Computed values

According to r²SCAN+rVV10, triclinic C₁₃H₁₆N₂O₅ [P-1, triclinic] has a formation energy of -0.27 eV per atom.
According to r²SCAN, Zr5Si3P [P63/mcm] has a formation energy of -1.03 eV per atom.